Calculated properties

Task: estimate the DFT (r2SCAN) result for a Zn atom (bonded to 4 O; 2.89 Å from the defect) at an O vacancy holding two H (charge 0; as two H on metals; the missing O was bonded to 2 Ga and 1 Zn; nearest metals Ga at 1.7 Å, Ga at 1.9 Å, Zn at 3.4 Å, In at 3.9 Å and Ga at 4.1 Å) in low-density amorphous InGaZnO₄ (5.24 g/cm³) (remark: not checked against measurements; a learned potential made the glass; with the core hole its sign may differ).
Answer: initial-state Zn 1s binding-energy shift (relative to its element's mean in the defect-free film) 0.31 eV and initial-state Zn 1s binding-energy shift (relative to the same atom without the defect) 0.13 eV